Calculated properties

[DFT-r2SCAN] Sr2MgIrO6 (Fm-3m) (remark: not the ground state; doubtful: the gap is so narrow that the bands may be crossed or inverted): calculated VBM–CBM gap = 0.11 eV
[PET-OMAD-S (machine-learned potential)] orthorhombic VTaSi2 (Pmmm, #47), external pressure of 5 GPa: volume per atom = 13.7 A^3/atom
[DFT-PBEsol] BAlNP (R3m), +2% biaxial strain in the (0001) plane, other dimensions held: static k value = 10.1
[PW91] FeCoSeTe, sheet (remark: doubtful): near-Fermi-level density of states (DOS, window half-width ≈ 0.2 eV) = 0.494 states/eV per atom
[PET-OMat-S (machine-learned potential)] orthorhombic Y2ScAsN4 (Pmm2, #25) (remark: without LO-TO splitting): highest Γ-point phonon frequency = 522 cm⁻¹
[PET-MAD-S 1.6 (machine-learned potential)] InGaAlP3 (P3m1): C44 = 36.35 GPa, Voigt-Reuss-Hill Poisson ratio ν_VRH = 0.265, empirical Vickers hardness estimate = 6.187 GPa, longitudinal wave speed c_L in a polycrystal = 5.794 km/s, v_t (polycrystal) = 3.279 km/s, Θ_D (elastic) = 386.8 K
[PBE+D3(BJ)] trigonal tellurium (P3_121, #152), under biaxial strain of +1.5% in the (11-20) plane: a-axis lattice constant = 4.341 Å, c-axis lattice parameter = 6.050 Å, crystal density = 6.524 g/cm3, nearest-neighbor distance averaged over all atoms = 2.930 Å, smallest first-neighbour distance of tellurium = 2.927 Å, longest Te–neighbour distance in the first coordination sphere = 2.935 Å; vs experiment: unstrained Te (hexagonal chains, P3121): density = 6.25 g/cm³ (298 K); unstrained Te (selenium type, hexagonal, P3121): a = 4.457, c = 5.929 Å
[MACE-MPA-0+D3(BJ) (machine-learned potential)] orthorhombic Ga4P3As (Amm2, #38): formation energy per atom = -0.39 eV/atom
[DFT-PBEsol] monoclinic In2Al4NP5 (Cm, #8), uniaxially strained by -0.75% along [100]: volume per atom = 20.0 A^3/atom
[optB88-vdW] monoclinic Ge2Sb2Se5 (Cm, #8), under biaxial strain of +0.8% in the (010) plane: strain energy = 0.793 meV atom⁻¹, average in-plane stress (tensile positive) = 0.540 GPa
[SevenNet-0 (machine-learned potential)] HfSiC2 (P63mc): C44 = 45.28 GPa, Voigt-Reuss-Hill Poisson ratio ν_VRH = 0.341, longitudinal wave speed c_L in a polycrystal = 6.181 km/s, v_t (polycrystal) = 3.038 km/s, Θ_D (elastic) = 431.8 K
[PET-OMAD-S (machine-learned potential)] half-Heusler TiCoAs (F-43m, #216), under +4.5% shear between [001] and [110]: lowest zone-center optical phonon frequency (negative if imaginary) = 237.4 cm⁻¹
[GFN1-xTB (tight binding)] Co4GeSi3 (P21): volume per atom = 11.6 A^3/atom
[DFT-PBE] tetragonal SrAu2As2 (P4/nmm, #129): volume per atom = 22.8 A^3/atom
[SevenNet-0 (machine-learned potential)] orthorhombic W3VSi5 (Imm2, #44) (remark: without LO-TO splitting): highest Γ-point phonon frequency = 324 cm⁻¹
[DFT-r2SCAN] tetragonal Mo5Ge3 (I4/mcm, #140), under biaxial strain of +0.8% in the (001) plane: near-Fermi-level density of states (DOS, window half-width ≈ 0.4 eV) = 0.606 states/eV per atom, strain energy = 2.705 meV atom⁻¹, average in-plane stress (tensile positive) = 3.539 GPa